Si7C [P-4m2] by r2SCAN meta-GGA → length of lattice vector a 3.649 Å, lattice parameter c 10.43 Å, density 2.495 g/cc, mean NN distance 2.217 Å, smallest first-neighbour distance of silicon 2.076 Å, maximum distance from Si to its first-shell neighbors 2.307 Å